[DFT-HSE06] Hf2TiC3 in P-3m1, neutral Hf-on-Ti antisite, 48-atom cell: D(E) averaged from about 0.4 eV below to about 0.4 eV above EF = 0.106 states/eV per atom
[r²SCAN+SOC] Ti4Nb4Si5Ge3 in #6, neutral V_{Nb} (next to 2 Ge, 2 Nb, 6 Si and 2 Ti), simulation box of 32 atoms: D(E) averaged from about 0.4 eV below to about 0.4 eV above EF = 0.557 states/eV per atom
[MS1] lanthanum zirconium telluride (LaZrTe3) in #12: D(E) averaged from about 0.4 eV below to about 0.4 eV above EF = 0.510 states/eV per atom
[DFT-r2SCAN] niobium molybdenum vanadium sulfide (Nb2MoVS8) in #187, Sb_{S} (site 1 of 4), 3.12% Sb doping: D(E) averaged from about 0.4 eV below to about 0.4 eV above EF = 0.331 states/eV per atom, spin polarisation near the Fermi level = -20.07 %, net spin magnetisation per cell = 7.018 μ_B, largest atomic spin magnetic moment = 1.000 μ_B
[LAK] Mn-Co-Ir-Ni compound Mn2CoIrNi5 in #8: D(E) averaged from about 0.4 eV below to about 0.4 eV above EF = 0.673 states/eV per atom, spin polarisation near the Fermi level = -47.12 %, largest atomic spin magnetic moment = 3.701 μ_B
[DFT-r2SCAN] C15 ScIr2 in Fd-3m, Lu substituting for Sc, 1 in 8: D(E) averaged from about 0.4 eV below to about 0.4 eV above EF = 0.750 states/eV per atom
[rev-vdW-DF2] WMo2Ru5 in Fmm2, neutral Ru-on-W antisite, 32-atom cell: D(E) averaged from about 0.4 eV below to about 0.4 eV above EF = 0.892 states/eV per atom
[DFT-r2SCAN] IrGe4 in P3121, Re substituting for Ge (site 2 of 3), 1 in 24: D(E) averaged from about 0.4 eV below to about 0.4 eV above EF = 0.301 states/eV per atom
[DFT-PBEsol] Nb-Rh-Co compound Nb2RhCo2 in #127, neutral V_{Co}, simulation box of 30 atoms: D(E) averaged from about 0.4 eV below to about 0.4 eV above EF = 0.939 states/eV per atom
[MS2] L12 TiIr3 in Pm-3m: D(E) averaged from about 0.4 eV below to about 0.4 eV above EF = 0.721 states/eV per atom
[HSE12s+SOC] tantalum molybdenum carbide (Ta2Mo2C3) in #2, neutral V_{Mo}, simulation box of 28 atoms: D(E) averaged from about 0.4 eV below to about 0.4 eV above EF = 0.318 states/eV per atom
[DFT-HSE06] Au-Sn compound Au5Sn in #155, Li_{Au} (next to 10 Au and 2 Sn), 1 out of 20: D(E) averaged from about 0.4 eV below to about 0.4 eV above EF = 0.239 states/eV per atom
[OFR2] zirconium titanium nitride (Zr7TiN8) in #123, Hf_{Zr} (site 2 of 3), 1 out of 14: D(E) averaged from about 0.4 eV below to about 0.4 eV above EF = 0.345 states/eV per atom
[optB88-vdW] scandium hafnium antimonide (ScHfSb) in #129, In_{Sb}, 1 out of 8: D(E) averaged from about 0.4 eV below to about 0.4 eV above EF = 0.811 states/eV per atom
[DFT-r2SCAN] Fe3S8 in R-3, neutral S vacancy (3-fold site), 33-atom cell: D(E) averaged from about 0.4 eV below to about 0.4 eV above EF = 0.286 states/eV per atom, spin polarisation near the Fermi level = -39.77 %, net spin magnetisation per cell = 5.893 μ_B, largest atomic spin magnetic moment = 0.800 μ_B
[DFT-r2SCAN] Sc6Ag5Sn in Immm: D(E) averaged from about 0.4 eV below to about 0.4 eV above EF = 0.851 states/eV per atom
[DFT-HSE06] Ca2Pd3AuGa4 in C222, Zn substituting for Ga (site 2 of 3), 1 in 12: D(E) averaged from about 0.4 eV below to about 0.4 eV above EF = 0.400 states/eV per atom
[DFT-PBEsol] La-Y-In compound La12Y3In in #123, neutral V_{La} (site 4 of 5), simulation box of 32 atoms: D(E) averaged from about 0.4 eV below to about 0.4 eV above EF = 1.452 states/eV per atom
[GAM] Mn-Fe-Rh compound MnFe2Rh9 in #123, neutral V_{Rh} (site 1 of 4), simulation box of 48 atoms (remark: not the ground state): D(E) averaged from about 0.4 eV below to about 0.4 eV above EF = 1.239 states/eV per atom, spin polarisation near the Fermi level = 8.02 %, largest atomic spin magnetic moment = 3.860 μ_B
[DFT-r2SCAN] Hf-Ti-Al compound Hf2Ti2Al3 in #65, Na_{Hf}, 1 out of 8: D(E) averaged from about 0.4 eV below to about 0.4 eV above EF = 0.642 states/eV per atom
[HISS] Ca-Ag-Au-Pb compound Ca4Ag3AuPb8 in #121: D(E) averaged from about 0.4 eV below to about 0.4 eV above EF = 0.376 states/eV per atom
[rMS-RPBEl] rock-salt CdTe in Fm-3m: D(E) averaged from about 0.4 eV below to about 0.4 eV above EF = 0.493 states/eV per atom
[HSE12s] Pt-Au compound PtAu7 in #225: D(E) averaged from about 0.4 eV below to about 0.4 eV above EF = 0.207 states/eV per atom
[HSE12s] Sc2IrAl in Fm-3m, Hf substituting for Sc, 1 in 16: D(E) averaged from about 0.4 eV below to about 0.4 eV above EF = 0.252 states/eV per atom